r2SCAN meta-GGA predicts that the Ca₅MnP₄(0 1 0) surface (Cm) (4.0 Å thick film) (remark: not the ground state) has a conduction band minimum below the vacuum level of 2.17 eV.
mBEEF gives the Ag₈In(1 0 0) surface (I4/mmm) (17.3 Å thick film) (remark: doubtful) a DOS near EF (about ±0.2 eV) of 0.252 states/eV per atom.
GGA-PBEsol predicts that HfTiZr₄Ga₄ (P4/m) has a formation energy referenced to the P4/mbm phases of HfZr₂Ga₂ and TiZr₂Ga₂ of 2.577 meV per atom, a Poisson's ratio νH in the Hill approximation of 0.244, a longitudinal wave velocity of the polycrystalline aggregate of 5.424 km/s, a polycrystalline transverse sound velocity of 3.155 km/s and a Debye characteristic temperature from elastic data of 392.1 K.
r²SCAN+rVV10 predicts that Au₅AgZn₄ (P4/mmm) has a DOS near EF (about ±0.4 eV) of 0.230 states/eV per atom.
HSE06 hybrid DFT gives BaSr₂Lu₄O₉ (R32) a formation enthalpy of -3.33 eV atom⁻¹.
DD-r²SCANH predicts that a neutral P vacancy (site 2 of 2) in Al₄NP₂As (Pmm2) (calculated in a cell of 32 atoms) has a computed max. energy gap near EF of 0.861 eV, a computed HOMO-LUMO gap of 0.861 eV, a net spin magnetisation per cell of 1 Bohr magnetons and a maximum spin magnetic moment on a single atom of 0.041 Bohr magnetons.
PET-OMat-S (machine-learned potential) predicts that a neutral Fe vacancy in iron indium sulfide (I-42m) (relative to the pure elements, supercell of 35 atoms) has a defect formation energy of 1.15 eV.
HISS gives the LaCoPoO₆(11-20) surface (P312) (5.2 Å thick film) a conduction band minimum below the vacuum level of 4.94 eV.